{"compound": "SiGe", "space_group": "P63/mmc", "method": "revPBE", "remark": "doubtful", "mean Fermi velocity ⟨v_F⟩ [10⁵ m/s]": 10.94}
{"compound": "LaIn3", "space_group": "Pm-3m", "method": "PBE", "remark": "doubtful", "mean Fermi velocity ⟨v_F⟩ [10⁵ m/s]": 6.123}
{"compound": "CuSbTe2", "space_group": "P-4m2", "method": "LDA", "remark": "doubtful", "mean Fermi velocity ⟨v_F⟩ [10⁵ m/s]": 6.057}
{"compound": "L12 YIn3", "method": "PBE+SOC", "remark": "doubtful", "mean Fermi velocity ⟨v_F⟩ [10⁵ m/s]": 6.271}
{"compound": "AuSn2", "space_group": "Fm-3m", "method": "PBEsol", "remark": "doubtful", "mean Fermi velocity ⟨v_F⟩ [10⁵ m/s]": 9.654}
{"compound": "Hg2AsCl", "space_group": "P3m1", "method": "PBE", "remark": "doubtful", "mean Fermi velocity ⟨v_F⟩ [10⁵ m/s]": 3.102}
{"compound": "hcp Pd", "space_group": "P63/mmc", "method": "PBEsol", "remark": "doubtful", "mean Fermi velocity ⟨v_F⟩ [10⁵ m/s]": 2.486}
{"compound": "CuGa", "space_group": "P4/mmm", "method": "PBEsol", "remark": "doubtful", "mean Fermi velocity ⟨v_F⟩ [10⁵ m/s]": 10.17}
{"compound": "Al2Cu", "space_group": "P4/mmm", "method": "LDA", "remark": "doubtful", "mean Fermi velocity ⟨v_F⟩ [10⁵ m/s]": 10.32}
{"compound": "CoPtAgAl", "space_group": "F-43m", "method": "PBEsol", "mean Fermi velocity ⟨v_F⟩ [10⁵ m/s]": 3.228, "degree of spin polarisation around E_F [%]": -45.10}
{"compound": "HfNbN2", "space_group": "P4/mmm", "system": "at the lattice parameters of HfZrN2", "method": "PBEsol", "remark": "doubtful", "mean Fermi velocity ⟨v_F⟩ [10⁵ m/s]": 8.127}
{"compound": "Cu3Au-type Pt3Zn", "system": "+1% uniaxial strain parallel to [001]", "method": "PBEsol", "remark": "doubtful", "mean Fermi velocity ⟨v_F⟩ [10⁵ m/s]": 4.068}
{"compound": "rocksalt AgF", "space_group": "Fm-3m", "method": "PBEsol", "mean Fermi velocity ⟨v_F⟩ [10⁵ m/s]": 2.166, "elastic stiffness c11 [GPa]": 90.02, "elastic stiffness c12 [GPa]": 72.06, "elastic stiffness c44 [GPa]": -6.77}
{"compound": "Hg3Sb", "space_group": "Pmm2", "system": "at the lattice parameters of Ag3Sb", "method": "LDA", "remark": "doubtful", "mean Fermi velocity ⟨v_F⟩ [10⁵ m/s]": 9.801}
{"compound": "CoTi", "space_group": "Pm-3m", "system": "at a pressure of 6 GPa", "method": "revPBE", "remark": "doubtful", "mean Fermi velocity ⟨v_F⟩ [10⁵ m/s]": 3.034}
{"compound": "LiIr", "space_group": "P-6m2", "system": "+6.75% shear deformation between [0001] and [11-20]", "method": "LDA (VWN)", "remark": "doubtful", "mean Fermi velocity ⟨v_F⟩ [10⁵ m/s]": 5.065}